Simulation summary

We ran PBEsol on HSE06 geometries on Y on Al's site next to Zn on Al's site in alpha-Al2O3 (space group R-3c) (charge +2, spin 3/2, about C1 symmetry, nucleus: O with 2 Al at 1.89 to 1.90 Å, 1 Zn at 2.05 Å and 1 Y at 2.12 Å, 2.61 Å from the atom with the most spin) (remark: the ground state is unsure; the sign means little, as η is near 1) and found that its ¹⁷O quadrupole coupling constant is 3.06 MHz.